[scalar-relativistic PBE0] pair of neutral Si and Rh atoms in vacuum, lowest state found, referenced to the free atoms (remark: not checked against measurements): pair potential V(r) at r = 1.8 Å = -2.909 eV, pair potential V(r) at r = 2 Å = -3.737 eV
[HSE06 on r2SCAN geometries] amorphous In-Ga-Zn-O (In:Ga:Zn = 1:3:6), O atom (bonded to 1 In, 1 Ga and 1 Zn at 1.83 to 2.09 Å) (the higher in coupling of 2 such), quenched sample no. 4, free of defects (remark: such values missed their lab check; a learned potential made the glass): ¹⁷O QCC (C_Q) = 5.60 MHz
[r2SCAN+rVV10] amorphous TiO2, reaction Ti-O + H2 → Ti-H + H-O of one molecule with one Ti-O bond, at one 1.92 Å bond picked as typical, with the attacked Ti bonded to 6 O, and the leaving O to 3 Ti at angles of 97° and 155° to the bond, at the transition state (remark: a learned potential made the glass; other bonds change too; reducing the cations instead may be far more favourable; the attacked bond doesn't fully break): net Bader charge of the titanium atom under attack = 2.19 e, Bader charge of the leaving oxygen = -1.22 e, AIM charge on the attacking hydrogen atom from the reactant molecule = -0.41 e, Bader charge on the transferred H atom = 0.60 e
[RPBE//r2SCAN+rVV10] chlorinated monoclinic HfO₂(1̄11) surface at a Cl coverage of 9.2 nm⁻², reaction Hf* + Cl* + Hhfac(g) → Hf(hfac)* + HCl(g) at a top Hf atom (originally bonded to 4 O and 3 Cl), 1.31 nm² surface cell (remark: not checked against measurements; includes the strain of a crowded layer; may include a rearrangement of the surface): ΔE of ligand uptake = -1.63 eV
[optB88-vdW//rev-vdW-DF2] reaction IrH(PF3)4(g) + 1/16 chd(g) → Ir(s) + 4 PF3(g) + 3/8 CH4(g), chd: 1,3-cyclohexadiene (remark: this method missed its lab check, putting depositions too far uphill): electronic reaction energy ΔEr = 1.58 eV, reaction free energy at 200 °C with each gas at 1 bar = -1.15 eV, reaction free energy at 300 °C with each gas at 1 bar = -1.67 eV, reaction free energy at 400 °C with each gas at 1 bar = -2.18 eV
[optB88-vdW//r2SCAN+rVV10] amorphous SiO2 with 4.1 OH per nm², inhibitor layer of butylamine (bound by BuNH2 + OH* → C4H10N* + H2O), 1.45 nm² cell (remark: r2SCAN+rVV10 missed its lab check on layers' densities and losses; one patch of a glass that a learned potential made; the slab has a lower form; this layer may not form): stepwise reaction energy per added molecule for a coverage increase from 0 to 0.7 molecules/nm² = -0.17 eV, stepwise reaction energy per added molecule for a coverage increase from 0.7 to 1.4 molecules/nm² = 0.05 eV, stepwise reaction energy per added molecule for a coverage increase from 1.4 to 2.1 molecules/nm² = 0.06 eV, stepwise reaction energy per added molecule for a coverage increase from 2.1 to 2.8 molecules/nm² = -0.02 eV
[HSE06 (partly with r2SCAN force constants) + T-matrix and Boltzmann transport] diamond cubic Si in Fd-3m, Cr on Si's site, neutral, 2 unpaired electrons, 1e20 defects/cm³ (remark: the same calculation in r2SCAN missed its lab check; leaves out scattering by the defect's spin or reorientation; from a small supercell, whose images affect the defect strongly): loss of lattice thermal conductivity (LTC) at 300 K = 52 %, defect-induced thermal resistivity at 300 K = 6.3 m K/kW
[HSE06 hybrid DFT] interstitial H in amorphous InGaZnO4 of low density (4.75 g/cm³), 168-atom sample no. 8, Fermi level at the conduction band minimum, against ½H2 (remark: a learned potential made the glass; not checked against measurements; includes a lasting rearrangement of the glass): lowest formation energy over all sites for a hydroxyl next to two trapped electrons at charge -1 = -0.47 eV
[HSE06-D3(BJ)//r2SCAN+rVV10] non-crystalline Al₂O₃ with 7.2 surface OH groups per square nanometer, trimethylgallium adsorbed on a full inhibitor layer of aniline (bound by aniline + OH* → C6H6N* + H2O; 4.5 per nm²), less one molecule per cell,, 1.11 nm² supercell (remark: not checked against measurements; one patch of a glass that a learned potential made; the slab has a lower form): molecular adsorption energy, E(surface + molecule) − E(surface) − E(molecule) = -0.91 eV
[r2SCAN+rVV10//rev-vdW-DF2] W(110) surface reaction C₆H₆* + O* → c-CCHCHCHCHCH* + OH* (remark: the same calculation in rev-vdW-DF2 missed its lab check): Ea relative to separately adsorbed reactants = 1.59 eV
[r2SCAN+rVV10] amorphous SiN:H network in which H makes up 20% of the atoms (Si₄₄N₆₂H₂₆ cell), one H2O molecule, at one cell's bottleneck, in a ring of 9 Si and 9 N atoms, centred 1.7 Å from the nearest atom of the undisturbed glass, closest contact H to H 1.36 Å, at the transition state (remark: the glass is a bond-switching model; for the intact gas, which may also react with the glass): 7th highest guest harmonic frequency in the frozen-host approximation = 360 cm^-1, 8th highest guest harmonic frequency in the frozen-host approximation = 280 cm^-1
[scalar-relativistic ωB97M-V] pair of neutral Mo and Pd atoms in vacuum, lowest state found, referenced to the free atoms (remark: not checked against measurements): pair potential V(r) at r = 2.2 Å = -0.508 eV
[rev-vdW-DF2] Ru(CF3C(O)CC(CF3)O)(hfac)(CO)2 adsorbed on Ru(0001), hfac: hexafluoroacetylacetonate (remark: this method missed its lab check): E_form (ref. Ru(s), CH₄(g), H₂O(g), HF(g), H₂(g)) = 19.35 eV
[scalar-relativistic ωB97M-V] an isolated pair of neutral Ag and Tl atoms, lowest electronic state found, relative to the separate atoms (remark: not checked against measurements): pair potential V(r) at r = 0.4 Å = 8406.1 eV, pair potential V(r) at r = 0.45 Å = 5870.2 eV, pair potential V(r) at r = 0.5 Å = 4235.9 eV, pair potential V(r) at r = 0.6 Å = 2366.3 eV, pair potential V(r) at r = 0.7 Å = 1369.3 eV, pair potential V(r) at r = 0.8 Å = 812.6 eV
[CCSD(T)//ωB97X-D3(BJ)] fragmentation of an isolated MoCl(NH₂) molecule into MoCl⁻ and NH₂ upon electron attachment (remark: not checked against measurements; a ground state's spin is unsure): thermochemical reaction threshold ΔE(0 K) = 2.22 eV
[r2SCAN with half a core hole] amorphous In-Ga-Zn-O (In:Ga:Zn = 10:1:1), O atom (neighbours In at 2.11 Å (which has 5 O), In at 2.23 Å (6 O), In at 2.25 Å (5 O), In at 2.42 Å (5 O); 2.62 Å from the defect) at an O vacancy (charge 0; the missing O was bonded to 3 In; nearest metals In at 1.8 Å, In at 1.8 Å, In at 3.0 Å, In at 3.2 Å and In at 3.5 Å), broadened by 1 eV, energy scale aligned to the experimental peak of ZnO (remark: not checked against measurements; a learned potential made the glass): O K-edge XAS peak cross-section (1st of 4 peaks) = 1.19 Mb, O K-edge absorption cross section at the 2nd of 4 peaks = 0.95 Mb, O K-edge XANES intensity at the top of peak 3 of 4 (as a cross section) = 0.87 Mb, cross section at the 4th of 4 maxima in the O K-edge XANES = 0.37 Mb
[HSE06 (partly with r2SCAN force constants) + T-matrix and Boltzmann transport] zinc blende GeSi, Ru atom occupying a Ge lattice site, ordered structure, neutral charge state, defect concentration 1×10²⁰ cm⁻³ (remark: the same calculation in r2SCAN missed its lab check; from a small supercell, whose images affect the defect strongly; the real, disordered material conducts heat much less well): κ_lat at 300 K with the defects modeled as pure mass disorder = 106 W m-1 K-1, lattice thermal conductivity at 300 K with defect scattering from force-constant changes only = 95.4 W m-1 K-1
[ωB97M-V//ωB97X-D3(BJ)] dissociative electron attachment to gas-phase Mo(O)H yielding O⁻ and MoH (remark: not checked against measurements): thermochemical reaction threshold ΔE(0 K) = 4.33 eV
[r2SCAN+rVV10] single Bi atom on freestanding 1T-PtS₂ monolayer with one S vacancy in the top S layer, relaxed adsorption configuration, approached from below: QTAIM charge of Bi = 0.95 e, Hirshfeld moment on Bi = 0.47 Bohr magnetons, net spin magnetization = 1 Bohr magnetons, nearest-neighbor Bi–S distance = 2.51 angstrom, nearest-neighbor Bi–Pt distance = 2.75 angstrom
[r2SCAN meta-GGA] ruthenium aluminide (RuAl) in #221, (123)[1̄1̄1] shear loading, all other σij = 0 (remark: past the first instability in r2SCAN): true shear stress at a shear strain of 21% = 17.2 GPa, true shear stress at a shear strain of 24.5% = 18.2 GPa, true shear stress at a shear strain of 26.2% = 17.5 GPa, true shear stress at a shear strain of 28% = 16.3 GPa
[ωB97M-V//ωB97X-D3(BJ)] the gas-phase dissociative electron attachment e⁻ + P(vinyl)2 → P(vinyl)⁻ (rearranged) + C2H3 (remark: not checked against measurements): thermochemical reaction threshold ΔE(0 K) = 2.49 eV
[r2SCAN+rVV10] bare Mo(110), surface Mo atom (bonded to H and 10 Mo, and to S of the adsorbate; 0.1 Å above the adsorbate-free surface's top heavy atom) beside reacted MeSH (split into CH3S (on Mo) and H (on Mo)), coverage 0.89 per nm² (remark: other products may be lower): length of the Mo–H bond = 1.91 angstrom, shortest Mo–Mo bond length = 2.70 angstrom, largest bonded Mo–Mo distance = 3.17 angstrom, distance from surface Mo to the bonded S atom of the adsorbate = 2.46 angstrom
[HISS] missing O atom with Cl added, near the boundary of amorphous Al₂O₃ on amorphous InGaZnO₄, d_int = 0.7 Å (in a-InGaZnO₄, from interface #2) (remark: one site in one model; shallow levels aren't counted): lowest-formation-energy charge state across the whole amorphous InGaZnO₄ band gap = 1 e
[transition-state theory on r2SCAN+rVV10] bare C54-TiSi2(001), reaction MoO2Cl2 → MoOCl2* + O* at a full inhibitor layer of 3-hexyne (bound by hexyne → C6H9* + H*; 2.6 per nm²), 1.57 nm² cell, gas at 10 Pa (remark: not checked against measurements; from a constrained structure, not a true saddle; its electronic state is in doubt; the product can fall back, so it assumes a further step that takes 1 s; the slab has a lower form; with estimated vibrations): log10 of the site-normalised net rate (s⁻¹) at 250 °C, parallel reactions not considered = -6.6, log10 of the site-normalised net rate (s⁻¹) at 400 °C, parallel reactions not considered = -4.8, log10 of the site-normalised net rate (s⁻¹) at 550 °C, parallel reactions not considered = -3.7